[HISS] AcOH (R-3m), N_O, 1 in 8: computed gap between filled and empty levels = 2.432 eV, net spin moment of the cell = 1 μB, largest spin moment on one atom = 0.803 μB